{"compound": "gas-phase reaction AlCpI2 → AlCpI + I", "method": "a collision-limit estimate on ωB97M(2)//PBE0-D3(BJ) with Lindemann falloff", "remark": "not checked against measurements", "log10 of an upper bound on the rate constant in s⁻¹ (300 °C, in 100 Pa of N2)": -11.6}
{"compound": "HfFCl + Cl⁻ channel of DEA to gaseous HfFCl₂", "method": "r2SCAN-D4//ωB97X-D3(BJ)", "remark": "not checked against measurements", "thermochemical threshold energy at 0 K [eV]": 1.86}
{"compound": "WF₆ adsorbed at the a-Si₃N₄ surface with 4.3 nm⁻² NH₂ and 4.3 nm⁻² NH", "system": "non-dissociative adsorption, θ = 0.86 nm⁻²", "method": "r2SCAN+rVV10", "remark": "not checked against measurements; partly dissociated, with a bond stretched by over 18%; one small patch, and a learned potential made the glass; the surface is metastable, as it has a lower form", "adsorption energy (negative if bound) [eV]": -1.37}
{"compound": "ceria (cerium dioxide)", "system": "barium substitutional on cerium (Ba_Ce)", "method": "DD-RSH-CAM", "distance from the Ba atom to its nearest neighbour, O (charge +2) [Å]": 2.56, "displacement of the Ba atom from the lattice site (charge +2) [Å]": 0.06, "distance from the Ba atom to its nearest neighbour, O (charge 0) [Å]": 2.56, "displacement of the Ba atom from the lattice site (charge 0) [Å]": 0.12, "distance from the Ba atom to its nearest neighbour, O (charge -2) [Å]": 2.59, "displacement of the Ba atom from the lattice site (charge -2) [Å]": 0.00}
{"compound": "Sc-doped orthorhombic Pbcn Hf₀.₅Zr₀.₅O₂ with 6.25% of cation sites doped and charge-compensating O vacancies on 1.56% of O sites", "system": "fully relaxed, single Hf₁₅Zr₁₅Sc₂O₆₃ SQS", "method": "HSE06 on r2SCAN+rVV10 geometries", "remark": "not checked against measurements", "energy relative to the polar Pca21 phase [meV per formula unit]": 42.5}
{"compound": "the reaction Hf(NH2)Cl2* → Hf(NH2)Cl* + Cl* on Hf/N-terminated HfN(100)", "method": "optB88-vdW//rev-vdW-DF2", "remark": "this method puts whole depositions too far uphill; the program warned about an electronic state", "reaction energy (each species adsorbed separately) [eV]": -0.10}
{"compound": "cubic Hf₂Pd", "space_group": "Fd3̄m, No. 227", "system": "relaxed using the r2SCAN functional", "method": "DFT (r2SCAN)", "remark": "it has a gap, or nearly one, in some functional, so may be no metal", "ballistic conductance per area (across the (001) plane) [×10¹⁵ S/m²]": 0.332, "ballistic conductance per area (across the (110) plane) [×10¹⁵ S/m²]": 0.321, "ballistic conductance per area (across the (111) plane) [×10¹⁵ S/m²]": 0.326}
{"compound": "ThCr2Si2-type Co₂ScSi₂", "system": "relaxed using the r2SCAN functional", "method": "LAK", "mean Fermi velocity [×10⁵ m/s]": 5.45}
{"compound": "an isolated pair of neutral C and Pb atoms", "system": "lowest electronic state found, head-on collision, by centre-of-mass energy", "method": "scalar-relativistic CCSD(T)", "remark": "not checked against measurements", "distance of closest approach (at 300 eV) [Å]": 0.677, "distance of closest approach (at 1000 eV) [Å]": 0.4648, "distance of closest approach (at 3000 eV) [Å]": 0.3072}
{"compound": "monoclinic HfO₂, space group P21/c, doped with aluminum (6.25% of cation sites) and containing 1.56% compensating oxygen vacancies", "system": "Hf₃₀Al₂O₆₃ SQS supercell, one configuration, matched to the polar phase's (001) plane at +2% biaxial strain, own lowest-energy orientation", "method": "r2SCAN+rVV10", "effective coordination number of Al": 5.1, "mean bond length of Al [Å]": 1.919, "effective coordination number of Hf": 6.5, "mean bond length of Hf [Å]": 2.116, "effective coordination number of O": 3.3, "mean bond length of O [Å]": 2.105}
{"compound": "bare (001) face of TiSi₂ in the C54 structure versus a-HfO₂ with an areal OH density of 6.7 nm⁻²", "system": "initial uptake of MoO2Cl2 with no inhibitor, precursor gas at 10 Pa", "method": "transition-state theory on rev-vdW-DF2//r2SCAN+rVV10 (no better than guessing on published processes)", "remark": "this method missed its lab check on sticking probabilities; first steps on ideal surfaces, not a film's selectivity; one patch of a glass that a learned potential made; the slab has a lower form; this approach missed its lab check on selectivity; uptake on TiSi2(001) may be too high", "log10 of the uptake rate on TiSi2(001) over that on HfO2 (250 °C)": 0.0, "log10 of the uptake rate on TiSi2(001) over that on HfO2 (400 °C)": 0.1, "log10 of the uptake rate on TiSi2(001) over that on HfO2 (550 °C)": 0.4}
{"compound": "individual copper atom adsorbed on Si(111) whose outermost atoms are each terminated by one fluorine atom", "method": "rev-vdW-DF2", "remark": "the same calculation in r2SCAN+rVV10 missed its lab check on barriers; a lower route may have been missed; the adatom is metastable, as it's lower once it enters or rearranges the surface; an idealized termination", "hopping diffusion barrier in the easiest direction [eV]": 0.695}
{"compound": "reaction TeO(OH)(g) + e⁻ → Te(OH)⁺(g) + O⁻(g) + e⁻", "method": "PBE0-D3(BJ)//ωB97X-D3(BJ)", "remark": "not checked against measurements", "thermochemical threshold energy at 0 K [eV]": 10.97}
{"compound": "(101) surface of α-cristobalite SiO₂ with a single-silanol density of 4.9 nm⁻²", "system": "C atom (in C4H11NSi; bonded to 3 H and N; one of 2 alike) of the adsorbed product of the step O-SiMe2(NMe2)* + H → O-SiMe(NMe2)(CH2)* + H2 (earlier: SiMe2(NMe2)2 binds at O-H and loses NMe2 as HNMe2), coverage 0.61 × 10¹⁴ cm⁻²", "method": "r2SCAN ΔSCF on r2SCAN+rVV10 geometries", "remark": "not checked against measurements; the product may have lower forms", "core-level C 1s binding-energy shift (relative to C bonded to 3 H and N in gaseous SiMe2(NMe2)2) [eV]": 0.20, "initial-state part of the C 1s shift (relative to C bonded to 3 H and N in gaseous SiMe2(NMe2)2) [eV]": 0.83, "final-state (screening) part of the C 1s shift (relative to C bonded to 3 H and N in gaseous SiMe2(NMe2)2) [eV]": -0.63}
{"compound": "unfunctionalized Cu₂O(111)", "system": "ordered monolayer of the carboxylic acid C11H5F17O2 (R-COOH → RCOO* + H*, R = 1H,1H,2H,2H-perfluorodecyl, H* on a surface anion), 1.61 molecules/nm², 1 per cell", "method": "rev-vdW-DF2", "remark": "not checked against measurements; a non-stoichiometric surface may be more stable; protons moved, so the layer isn't quite the equation's product; includes a rearrangement of the surface; the reference surface relaxed to a lower form", "reaction energy per molecule (from the uncoated surface and the gas, negative if favourable) [eV]": -2.13, "reaction energy per area (from the uncoated surface and the gas, negative if favourable) [eV/nm²]": -3.4}
{"compound": "hydroxylated (0001) surface of α-Al₂O₃ with a bridging OH density of 15.3 nm⁻²", "system": "surface O atom (bonded to H and Al, and to Al of the adsorbate; donating an H bond to O; 0.2 Å above the adsorbate-free surface's top heavy atom) beside the adsorbed product of the step O-AlEt2* + H2O → O-AlEt(OH)* + C2H6 (earlier: AlEt3 monomer binds at O-H and loses Et as C2H6), coverage 0.73 × 10¹⁴ cm⁻²", "method": "r2SCAN on r2SCAN+rVV10 geometries", "remark": "the product may have lower forms", "Bader charge of O (ground state) [e]": -1.56, "Bader charge of O (with the core hole, counting its charge) [e]": -0.95}
{"compound": "amorphous In-Ga-Zn oxide (In:Ga:Zn = 1:2:1)", "system": "O atom (bonded to 1 In and 3 Zn; 2.60 Å from the defect) at an O vacancy holding one H (charge +1; as H on metal; the missing O was bonded to 1 In, 2 Ga and 1 Zn; nearest metals Ga at 1.8 Å, Ga at 2.1 Å, In at 2.2 Å, Zn at 2.4 Å and Zn at 3.6 Å)", "method": "LAK on r2SCAN geometries", "remark": "such values missed their lab check; a learned potential made the glass; the sign means little, as η is near 1", "quadrupole coupling C_Q of ¹⁷O [MHz]": -0.78}
{"compound": "SiH(NMe2)3 adsorbed on bare θ-TaN(0001), ending in Ta", "system": "coverage 1.12 per nm², reacted: split into SiC6H17N3 (on Ta) and 2 × H (on Ta), 1 Si-H and 1 C-H bonds opened", "method": "r2SCAN+rVV10", "remark": "this method missed its lab check; the surface is metastable, as it has a lower form; other products may be lower", "reactive adsorption energy from the gas (negative if exothermic) [eV]": -6.88}
{"compound": "gas-phase dissociation MoCp(OMe)2 → MoCp(OMe) + OCH3", "method": "PBE0-D3(BJ)//ωB97X-D3(BJ)", "remark": "not checked against measurements", "bond dissociation energy at 0 K [eV]": 3.05}
{"compound": "hexagonal silicon carbide", "space_group": "P6₃mc, No. 186", "system": "Si interstitial at the C-core 90° basal Shockley partial dislocation, 4H polytype, Burgers vector 1/3⟨1-100⟩, line along ⟨11-20⟩, glide plane (0001), core structure: glide set, with the double-period reconstruction, one defect per 12.3 Å of line", "method": "DFT (r2SCAN)", "remark": "this method missed its lab check in Si", "binding energy to the dislocation (positive if they attract, Fermi level at mid-gap, charge +1 at the core and +2 in the bulk) [eV]": 5.55, "binding energy to the dislocation (positive if they attract, charge +2) [eV]": 4.89, "binding energy to the dislocation (positive if they attract, charge +1) [eV]": 6.35, "binding energy to the dislocation (positive if they attract, charge 0) [eV]": 6.59}
{"compound": "TiO₂ (anatase, 12 f.u.) with 2 of the Ti sites occupied by In and 1 of the O sites vacant", "system": "stress-free P1 structure, lowest-energy arrangement identified, parent anatase axes, a ≤ b", "method": "r2SCAN+rVV10", "remark": "not checked against measurements", "lattice constant a [Å]": 3.768, "lattice constant b [Å]": 3.851, "lattice constant c [Å]": 9.972, "volume per formula unit [Å³]": 36.18, "largest deviation of a cell angle from 90° [degrees]": 0.6}
{"compound": "amorphous InGaZnO4", "system": "O atom (neighbours Ga at 1.83 Å (which has 4 O), Zn at 2.06 Å (5 O), In at 2.12 Å (5 O), Zn at 2.14 Å (5 O)), defect-free, quenched sample 5, 1 eV broadening, energy scale calibrated to ZnO's measured peak", "method": "LAK with a full core hole on r2SCAN geometries", "remark": "not checked against measurements; a learned potential made the glass", "peak cross-section of the O K-edge absorption (1st of 2 peaks) [Mb]": 1.33, "peak cross-section of the O K-edge absorption (2nd of 2 peaks) [Mb]": 0.40}
{"compound": "GeS₂ with an amorphous structure", "system": "reaction S-S + HF → S-F + H-S of one molecule with one S-S bond, at one 2.05 Å bond picked as typical, with the attacked S bonded to 1 S and 1 Ge, and the leaving S to 2 S at an angle of 107° to the bond, in the product", "method": "r2SCAN+rVV10", "remark": "a learned potential made the glass", "distance from the attacked S to the leaving S [Å]": 3.67, "distance from the attacked S to the molecule's F [Å]": 1.65, "distance from the molecule's F to the transferred H [Å]": 3.70, "distance from the leaving S to the transferred H [Å]": 1.35}
{"compound": "gas-phase addition MoO2(acac)2 + H2 → MoH(O)(acac)2(OH)", "system": "acac: acetylacetonate", "method": "transition-state theory with Eckart tunneling on PW6B95-D3(BJ)//ωB97X-D3(BJ)", "remark": "not checked against measurements; may be far slower at low pressure", "log10 of the rate constant in cm³ molecule⁻¹ s⁻¹ (100 °C, high-pressure limit)": -41.6, "log10 of the rate constant in cm³ molecule⁻¹ s⁻¹ (200 °C, high-pressure limit)": -35.7, "log10 of the rate constant in cm³ molecule⁻¹ s⁻¹ (300 °C, high-pressure limit)": -31.7, "log10 of the rate constant in cm³ molecule⁻¹ s⁻¹ (400 °C, high-pressure limit)": -28.9}